DFT results

PBEsol predicts that the (001) surface of La3Ru2Cu4 (C2/m) (8.0 Å thin film) has a work function of 3.43 eV.